Computed values

[PBEsol] Ag4PdNiSn2 [#6], (001) in-plane biaxial strain of +2%: lattice constant a = 5.142 Å, lattice constant b = 4.675 Å, lattice constant c = 5.623 Å, density = 10.25 g/cm³, mean distance to the nearest neighbour = 2.763 Å, shortest distance from Sn to its first shell of neighbours = 2.710 Å
[PBEsol] Nb7V [P2/m], +0.8% uniaxial strain along [010]: lattice constant a = 2.814 Å, lattice constant b = 9.169 Å, lattice constant c = 5.348 Å, density = 8.576 g/cm³, mean distance to the nearest neighbour = 2.752 Å, shortest distance from Nb to its first shell of neighbours = 2.736 Å